Sc2Zr17Cu6Ga3Si25S4 [Amm2] by LDA => net spin moment 0.00 μB per atom
BeZnAsI(001) surface [P21/m] by band alignment (HSE06, as a correction to r²SCAN+rVV10) => band-edge margin for hydrogen production at pH 7 with the HSE06 hybrid functional 0.71 eV, VBM offset below the O₂/H₂O redox level at pH 7 (HSE06) 0.26 eV, min(HER margin, OER margin) at pH = 7 (HSE06, most stable surface) 0.26 eV
SnV4O12 [P-1] by r2SCAN => r2SCAN high-frequency relative permittivity 5.34
YIrB2(211) surface [Amm2] by r2SCAN => specific surface energy 1.61 J m-2